formula & symmetry & method & remark & heat of formation [eV per atom] & lab value \\
\hline
NiSnSb & R-3m & OFR2 & doubtful: it includes the strain energy of another functional's geometry & -0.10 & - \\
Pt5Te & C2/m & DFT-PBEsol & - & 0.03 & - \\
Mg3InO & Pm-3m & DFT (LDA) & - & -1.11 & - \\
Sr2CuSO2 & Immm & MACE-MPA-0 (machine-learned potential) & - & -1.76 & - \\
CoAuIn3 & P3m1 & DFT-PBEsol & - & -0.08 & - \\
Hf6CuTe2 & P-62m & DFT-PBEsol & - & -0.42 & - \\
BaScCuTe3 & Cmcm & DFT-PBEsol & - & -1.17 & - \\
AgCdGaTe2Se & Cc & PET-OMat-S (machine-learned potential) & - & -0.39 & - \\
In3Al2N3P2 & Cm & DFT-PBEsol & - & -0.33 & - \\
Li2SrCaMg2Si2N6 & C2 & DFT-r2SCAN & - & -1.22 & - \\
SiN & Pnnm & DFT-PBEsol & - & -0.97 & - \\
Sr2BaCa3N2Sb2 & Fmmm & DFT-PBEsol & - & -1.03 & - \\
MoCo2Al & P4/mmm & PET-OMat-S (machine-learned potential) & - & -0.29 & - \\
TiRu3RhAl3 & P4mm & SG4 & doubtful: it includes the strain energy of another functional's geometry & -0.76 & - \\
NbAlC & P4/nmm & r²SCAN+rVV10 & - & -0.31 & - \\
Fe2PtPd & P4/mmm & GAM & doubtful: it includes the strain energy of another functional's geometry & -0.12 & - \\
Ba8Cu3Au3Zn2 & Fmm2 & DFT-PBEsol & - & -0.28 & - \\
GaAl5 & P-6m2 & DFT (LDA) & doubtful: it includes the strain energy of another functional's geometry & 0.03 & - \\
SrSO3 & P2_1/m & MACE-MPA-0+D3(BJ) (machine-learned potential) & - & -2.45 & SrSO3 (phase not stated): formation enthalpy -1177 kJ/mol, or -2.44 eV/atom (298 K) \\
Ga4Al3P3Sb4 & R3m & MACE-MPA-0 (machine-learned potential) & - & -0.24 & - \\
MgTi4Rh5 & P4/mmm & DFT-HSE06 & doubtful: it includes the strain energy of another functional's geometry & -0.93 & - \\
Pd3Au3Ag & P6_3/m & BEEF-vdW & doubtful: it includes the strain energy of another functional's geometry & -0.05 & - \\
Ca2PtO4 & Pbam & r²SCAN+rVV10 & doubtful: it includes the strain energy of another functional's geometry & -2.29 & - \\
ScGe2BiTe5 & R3m & rev-vdW-DF2 & - & -0.43 & - \\